Calculated properties

With PBEsol, we obtain for TbTiSi (space group P4/nmm) a bulk modulus K of 94 GPa. Calculations on Zr3AlN (space group Cmcm) with r2SCAN yield a bulk modulus K of 146 GPa. Calculations on La5Pd5Cu2 (space group C2/m) with r2SCAN yield a bulk modulus K of 75 GPa. Calculations on U2Al (space group C2/m) with r2SCAN yield a bulk modulus K of 87 GPa.